Computed values

* low-density amorphous InGaZnO$_{4}$ (4.75 g/cm³), O atom (neighbours Ga at 1.82 Å (which has 4 O), In at 2.05 Å (4 O), Zn at 2.17 Å (4 O); 3.08 Å from the defect) at an O vacancy holding one H (charge +1; as H on metal; the missing O was bonded to 2 In and 1 Ga; nearest metals Ga at 1.7 Å, In at 2.1 Å, Zn at 3.3 Å, In at 3.4 Å and In at 3.6 Å): LAK on r2SCAN geometries (remark: such values missed their lab check; a learned potential made the glass; includes a lasting rearrangement of the glass) ¹⁷O NMR quadrupolar coupling parameter C_Q 4.00 MHz, quadrupolar asymmetry parameter η$_{Q}$ 0.57
* amorphous form of Ga$_{2}$O$_{3}$, O atom (bonded to 3 Ga; 3.24 Å from the defect) at interstitial H (charge +1; as a hydroxyl; nearest metals Ga at 2.3 Å, Ga at 2.4 Å, Ga at 2.4 Å, Ga at 2.8 Å and Ga at 3.0 Å): r2SCAN meta-GGA (remark: such values missed their lab check; a learned potential made the glass) ¹⁷O NMR quadrupolar coupling parameter C_Q 5.93 MHz, quadrupolar asymmetry parameter η$_{Q}$ 0.34
* amorphous InGaZnO_x (In/Ga/Zn molar ratio 4/2/3), O atom (bonded to 1 In and 2 Ga at 1.84 to 2.23 Å), undefected host, quenched structure no. 4: r2SCAN meta-GGA (remark: such values missed their lab check; a learned potential made the glass; the sign means little, as η is near 1) ¹⁷O NMR quadrupolar coupling parameter C_Q 5.26 MHz, quadrupolar asymmetry parameter η$_{Q}$ 0.99
* amorphous In-Ga-Zn oxide (In:Ga:Zn = 3:1:2), O atom (bonded to 2 In and 1 Ga; 2.77 Å from the defect) at an O vacancy holding one H (charge -1; as H on metal; the missing O was bonded to 3 In; nearest metals In at 1.5 Å, In at 2.2 Å, Ga at 2.5 Å, In at 2.7 Å and In at 3.5 Å): LAK on r2SCAN geometries (remark: such values missed their lab check; a learned potential made the glass; it may ionize in a larger cell; metals trap two of the electrons, and in HSE06 such forms are almost never as stable as charge +1; includes a lasting rearrangement of the glass) ¹⁷O NMR quadrupolar coupling parameter C_Q 4.55 MHz
* amorphous InGaZnO_x (In/Ga/Zn molar ratio 1/3/2), O atom (bonded to 1 In, 1 Ga and 1 Zn; 2.98 Å from the defect) at an O vacancy (charge +2; the missing O was bonded to 3 Ga; nearest metals Ga at 2.3 Å, Ga at 2.6 Å, Ga at 2.8 Å, Ga at 2.8 Å and Zn at 2.9 Å): HSE06 on r2SCAN geometries (remark: such values missed their lab check; a learned potential made the glass) ¹⁷O NMR quadrupolar coupling parameter C_Q 5.56 MHz
* amorphous InGaZnO_x (In/Ga/Zn molar ratio 2/1/2), O atom (bonded to 1 In and 3 Zn; 3.97 Å from the defect) at interstitial H (charge -1; as H on metal; nearest metals Zn at 1.5 Å, Zn at 1.9 Å, Zn at 2.3 Å, In at 2.7 Å and Zn at 3.3 Å): r2SCAN meta-GGA (remark: such values missed their lab check; a learned potential made the glass; usually not the lowest form at this charge; includes a lasting rearrangement of the glass) ¹⁷O NMR quadrupolar coupling parameter C_Q 2.35 MHz, quadrupolar asymmetry parameter η$_{Q}$ 0.61
* amorphous InGaZnO_x (In/Ga/Zn molar ratio 10/1/1), O atom (bonded to 3 In; 3.21 Å from the defect) at interstitial H (charge -1; as a hydroxyl; nearest metals Ga at 2.4 Å, In at 2.8 Å, In at 3.0 Å, In at 3.1 Å and In at 3.1 Å): LAK on r2SCAN geometries (remark: such values missed their lab check; a learned potential made the glass; metals trap two of the electrons, and in HSE06 such forms are almost never as stable as charge +1; includes a lasting rearrangement of the glass) ¹⁷O NMR quadrupolar coupling parameter C_Q 4.56 MHz
* amorphous In-Ga-Zn oxide (In:Ga:Zn = 4:1:1), O atom (bonded to 2 In and 1 Zn; to 3 In and 1 Zn without the defect; 2.65 Å from the defect) at an O vacancy (charge +2; the missing O was bonded to 3 In and 1 Zn; nearest metals In at 2.4 Å, In at 2.6 Å, Zn at 2.6 Å, In at 2.7 Å and In at 3.3 Å): LAK on r2SCAN geometries (remark: such values missed their lab check; a learned potential made the glass) ¹⁷O NMR quadrupolar coupling parameter C_Q 3.75 MHz
* amorphous In-Zn oxide (In:Zn = 2:1), O atom (bonded to 3 In and 1 Zn; 2.75 Å from the defect) at interstitial H (charge +1; as a hydroxyl; nearest metals Zn at 2.4 Å, In at 2.7 Å, In at 2.7 Å, Zn at 2.8 Å and In at 2.9 Å): HSE06 on r2SCAN geometries (remark: such values missed their lab check; a learned potential made the glass; includes a lasting rearrangement of the glass; the sign means little, as η is near 1) ¹⁷O NMR quadrupolar coupling parameter C_Q 3.00 MHz
* amorphous In-Ga-O with In:Ga = 3:1, O atom (bonded to 4 In; 3.49 Å from the defect) at interstitial H (charge +1; as a hydroxyl; nearest metals Ga at 2.4 Å, In at 2.5 Å, Ga at 2.5 Å, In at 2.5 Å and In at 2.6 Å): r2SCAN meta-GGA (remark: such values missed their lab check; a learned potential made the glass; the structure isn't a minimum in HSE06) ¹⁷O NMR quadrupolar coupling parameter C_Q 1.78 MHz, quadrupolar asymmetry parameter η$_{Q}$ 0.47
* amorphous In-Ga-Zn oxide (In:Ga:Zn = 3:1:1), O atom (bonded to 2 In and 1 Zn at 2.09 to 2.12 Å), defect-free, quenched sample 1: LAK on r2SCAN geometries (remark: such values missed their lab check; a learned potential made the glass) ¹⁷O NMR quadrupolar coupling parameter C_Q -2.00 MHz
* amorphous InGaZnO_x (In/Ga/Zn molar ratio 2/1/1), O atom (bonded to 1 In, 1 Ga and 1 Zn; 2.73 Å from the defect) at an O vacancy holding two H (charge +2; as one H on metal and a hydroxyl; the missing O was bonded to 1 In, 1 Ga and 1 Zn; nearest metals Ga at 1.8 Å, Zn at 2.1 Å, In at 2.1 Å, Ga at 3.0 Å and Zn at 3.6 Å): LAK on r2SCAN geometries (remark: such values missed their lab check; a learned potential made the glass; includes a lasting rearrangement of the glass) ¹⁷O NMR quadrupolar coupling parameter C_Q 3.42 MHz
* amorphous InGaZnO_x (In/Ga/Zn molar ratio 1/1/2), O atom (bonded to 2 In and 2 Zn at 1.91 to 2.32 Å), undefected host, quenched structure no. 4: r2SCAN with semicore states (remark: such values missed their lab check; a learned potential made the glass) ¹⁷O NMR quadrupolar coupling parameter C_Q -2.49 MHz
* amorphous In-Ga-Zn oxide (In:Ga:Zn = 1:1:4), O atom (bonded to 1 In and 3 Zn; 2.95 Å from the defect) at an O vacancy (charge +2; the missing O was bonded to 2 In and 2 Zn; nearest metals Zn at 2.4 Å, In at 2.4 Å, In at 2.4 Å, Zn at 2.9 Å and Zn at 3.4 Å): r2SCAN meta-GGA (remark: such values missed their lab check; a learned potential made the glass) ¹⁷O NMR quadrupolar coupling parameter C_Q 2.28 MHz, quadrupolar asymmetry parameter η$_{Q}$ 0.66
* amorphous In-Ga-Zn oxide (In:Ga:Zn = 2:2:1), O atom (bonded to 1 In, 1 Ga and 1 Zn; 3.43 Å from the defect) at interstitial H (charge -1; as a hydroxyl; nearest metals Zn at 2.6 Å, In at 2.7 Å, In at 2.8 Å, In at 3.0 Å and Ga at 3.2 Å): r2SCAN meta-GGA (remark: such values missed their lab check; a learned potential made the glass; metals trap two of the electrons, and in HSE06 such forms are almost never as stable as charge +1; includes a lasting rearrangement of the glass) ¹⁷O NMR quadrupolar coupling parameter C_Q 4.81 MHz, quadrupolar asymmetry parameter η$_{Q}$ 0.23